DFT results

## rock-salt VC (Fm-3m), +3.38% shear strain between [110] and [001]
HSE06 results
remark: without LO-TO splitting
highest phonon wavenumber at q = 0 (without LO–TO splitting): 561 1/cm

## cesium sodium tungsten oxide Cs3NaW2O8 (P-3m1)
HSE06 results
highest Γ-point phonon frequency of the simulation cell: 960.8 1/cm

## MgLaRu2Ge2 (P4mm)
rev-vdW-DF2 results
N(E) within ~0.2 eV of E_F: 0.436 states/eV per atom

## Cd2SnGeN4 (I-4)
HSE06 results
Debye temperature derived from elastic moduli: 422.3 K